Simulation summary

Calculations on an O atom (in C12H27HfO3; bonded to C and Hf) of the adsorbed product of the step O-H* + Hf(OtBu)4 → O-Hf(OtBu)3* + tBuOH on OH-terminated m-HfO2(-111) (terminal OH: 2.3 nm⁻², bridging OH: 2.3 nm⁻²) (coverage 0.76 × 10¹⁴ cm⁻²) with r2SCAN ΔSCF on r2SCAN+rVV10 geometries (remark: its lab check passed, but had no case like this; the product may have lower forms) yield a binding energy Eb of the oxygen 1s level with respect to the vacuum level of the surface without adsorbates (calibrated to one measured line) of 536.17 eV, a XPS chemical shift of O 1s from the substrate component of 0.97 eV, an initial-state contribution to the O 1s core-level shift relative to the substrate peak of 0.32 eV and an O 1s core-level shift from the substrate line (final-state part only) of 0.65 eV.
With r2SCAN ΔSCF on r2SCAN+rVV10 geometries, we obtain for an O atom (in C6H15O3Si; bonded to C and Si; one of 3 alike) of the adsorbed product of the step Si-H* + Si(OEt)4 → Si-Si(OEt)3* + EtOH on dimerized Si(100) (2×1) with a monolayer of H, one on each dimer atom (coverage 0.85 × 10¹⁴ cm⁻²) (remark: its lab check passed, but had no case like this; the product may have lower forms) a binding energy Eb of the oxygen 1s level with respect to the vacuum level of the surface without adsorbates (calibrated to one measured line) of 536.58 eV.
Calculations on an O atom (bonded to C, and to Si of the surface) of intact adsorbed HCOOH on bare NiSi(010), in the setting Pnma, whose b is the shortest axis (coverage 0.89 per nm²) with PBEsol ΔSCF on r2SCAN+rVV10 geometries (remark: its lab check passed, but had no case like this; the thin slab distorts; the surface is metastable, as it has a lower form) yield an O 1s core-level binding energy relative to EF (calibrated against one experimental peak) of 531.82 eV.
Calculations on a surface O atom (bonded to H and Zn, and to Sn of the adsorbate; donating an H bond to O; 0.5 Å above the adsorbate-free surface's top heavy atom) beside the adsorbed product of the step O-H* + Sn(NMe2)4 → O-Sn(NMe2)3* + HNMe2 on hydroxylated (0001) surface of wurtzite ZnO with 5.6 bridging OH groups per nm² (coverage 0.92 × 10¹⁴ cm⁻²) with PBEsol ΔSCF on r2SCAN+rVV10 geometries (remark: its lab check passed, but had no case like this; the slab has an unscreened polarization field; the slab's own field lowers the top's lines by roughly 0.2 eV against the substrate's; the product may have lower forms) yield a binding energy Eb of the oxygen 1s level with respect to the vacuum level of the surface without adsorbates (calibrated to one measured line) of 534.54 eV and a XPS chemical shift of O 1s from the substrate component of 1.01 eV.